1. β-Gd2Mo3O12 (No. 113): r²SCAN max. atomic spin moment m_s 6.750 μ_B